| Crystal | System | Method | Remark | Isotropic hyperfine coupling constant of ⁶⁷Zn [MHz] | Zn-67 anisotropic HFCC A_dip (A∥ = A_iso + 2A_dip) [MHz] |
|---|---|---|---|---|---|
| wurtzite zinc oxide | nitrogen incorporated on the oxygen sublattice, charge +2, spin 1/2, about Cs symmetry, nucleus: Zn with 4 O at 1.92 to 2.00 Å, 2.68 Å from the atom with the most spin | PBEsol on HSE06 geometries | this charge is never the stable one; the isotropic part lacks core polarization | -5.44 | -0.73 |